Computed values

r2SCAN gives the ordered In$_{0.25}$Al$_{0.75}$N (1 0 0) surface (Pmn2$_1$, no. 31) a surface energy per unit area of 2.18 J m⁻².
r2SCAN gives the Ni$_2$PtGa$_3$ (0 1 2) surface (P2$_1$2$_1$2$_1$, no. 19) (nonmagnetic calculation) a surface energy per unit area of 1.54 J m⁻².
r2SCAN gives the (51-2) surface of WAl3 (C2/m) a surface energy per unit area of 1.85 J m⁻².
r2SCAN predicts that the (010) surface of orthorhombic EuSc4O6 (Cmcm) has a surface energy per unit area of 1.18 J m⁻².
r2SCAN predicts that the Fe$_2$Pt$_3$Al (0 0 1) surface (P2$_1$/m, no. 11) has a surface energy per unit area of 1.66 J m⁻².
r2SCAN predicts that the CuBe$_3$ (2 1 0) surface (P-4m2, no. 115) has a surface energy per unit area of 2.47 J m⁻².
PBEsol gives the Cr$_2$GeC MAX phase (0001) surface a surface energy per unit area of 2.05 J m⁻².
r2SCAN predicts that the Fe$_3$Co$_2$B$_3$ (1 0 1) surface (I-42m, no. 121) has a surface energy per unit area of 2.52 J m⁻².
r2SCAN predicts that the SrMo$_4$Re$_2$Se$_8$ (1 0 1) surface (P-1, no. 2) has a surface energy per unit area of 0.45 J m⁻².
r2SCAN predicts that the ordered Mg$_{0.5}$Zn$_{0.5}$O (1 1 0) surface (I-42d, no. 122) has a surface energy per unit area of 1.34 J m⁻².
r2SCAN gives the Hf$_2$TiSi$_4$SbSe (0 0 1) surface (Amm2, no. 38) a surface energy per unit area of 0.18 J m⁻².
r2SCAN gives the CsRbSi$_4$O$_9$ (11-22) surface (P6$_3$, no. 173) (remark: perhaps lowered by a distortion) a surface energy per unit area of 1.47 J m⁻².
r2SCAN+rVV10 predicts that the In$_7$GeCAs$_7$S$_{32}$ (0 1 0) surface (P1, no. 1) has a surface energy per unit area of 0.43 J m⁻².
r2SCAN+rVV10 gives a (0 0 1)-oriented surface of Mg$_2$AlO$_2$(BO$_3$) (Pbam, no. 55) a surface energy per unit area of 1.59 J m⁻².
PBEsol gives the (112) surface of Cr5B4 (P42/mmc) (no spin) a surface energy per unit area of 3.23 J m⁻².
r2SCAN predicts that the Ta$_4$Co$_3$Au$_2$ (1 0 9) surface (I4/mmm, no. 139) has a surface energy per unit area of 2.21 J m⁻².
r2SCAN+D4 predicts that the BiGeTeSeI (0001) surface (R3m, no. 160) has a surface energy per unit area of 0.11 J m⁻².
r2SCAN gives the TbZr$_2$Ru$_3$ (1 0 3) surface (P4/mmm, no. 123) a surface energy per unit area of 2.14 J m⁻².
r2SCAN predicts that the Fe$_3$Al$_4$ (4 0 -3) surface (C2/m, no. 12) has a surface energy per unit area of 1.84 J m⁻².
r2SCAN gives the (110) surface of Cu2Ta4O11 (C2/c) a surface energy per unit area of 1.19 J m⁻².
r2SCAN predicts that the Li$_2$SrCaMgSiN$_4$ (1 2 -1) surface (P2$_1$/m, no. 11) has a surface energy per unit area of 0.82 J m⁻².
r2SCAN gives the BeAl$_2$SnN$_4$ (0 1 0) surface (Pmc2$_1$, no. 26) a surface energy per unit area of 2.24 J m⁻².
r2SCAN predicts that the (112) surface of V6WRu (I4/mmm) has a surface energy per unit area of 3.18 J m⁻².
r2SCAN predicts that the Mn$_3$Co$_2$As$_5$ (10-15) surface (P6$_3$/mmc, no. 194) has a surface energy per unit area of 1.11 J m⁻².